Computed values

Crystal & Space group & Method & Net moment [μB/atom] \\
\hline
LiMgPt3Zn & P4mm & r2SCAN meta-GGA & 0.00 \\